DFT results

A neutral Cu vacancy in Ag5CuSn2 (space group Fmm2) (32-atom cell) was studied in DFT-PBEsol, where its DOS within ~0.4 eV of E_F equals 0.288 states/eV per atom.
Within DFT-HSE06, substitutional Cd on the Al site (site 2 of 2) in TiNb2Ru6Al3 (space group C2/m, no. 12) (1 in 6) is found to have a DOS within ~0.4 eV of E_F of 0.439 states/eV per atom.
L12 VRh3 was studied in MS-PBEl, where its DOS within ~0.4 eV of E_F equals 0.614 states/eV per atom.
Hf3Te2 (space group I4/mmm, no. 139) was studied in DFT (LDA), where its DOS within ~0.4 eV of E_F equals 0.615 states/eV per atom.